{"formula": "N dangling bond (backed by three Ga) with added H near the interface of SiO2 on GaN(1-100)", "case": "1.0 Å into the GaN from interface 1", "xc": "DFT-r2SCAN", "remark": "one site in one model; a lower structure may be missing; not checked against measurements", "binding energy (positive if bound) relative to interstitial H 5.7 Å into the GaN (Fermi level at the VBM of GaN) [eV]": 2.51, "binding energy (positive if bound) relative to interstitial H 5.7 Å into the GaN (Fermi level at mid-gap of GaN) [eV]": 3.40, "binding energy (positive if bound) relative to interstitial H 5.7 Å into the GaN (Fermi level at the CBM of GaN) [eV]": 3.01}